Within PBE, ordered Zr0.5Ti0.5Si2 [F222] (biaxial ε_∥ = +0.8%, (001) plane) is found to have a distance from silicon to the furthest atom in its first coordination sphere of 3.334 angstrom and a strain perpendicular to the (001) plane of -0.271 %.

Fe1 Mn1 Ni1 Pd1 [Pmmm] was studied in PBEsol, where its mean atomic volume equals 12.4 Å^3/atom.